DFT results

Task: estimate the r2SCAN meta-GGA result for MoRaF$_6$ (space group R-3m, #166) (remark: doubtful: the cells may differ in a second way, such as a distortion that only some of them made, so their differences needn't come from the stated change).
Answer: length of lattice vector a 7.656 Å and c-axis lattice parameter 7.452 Å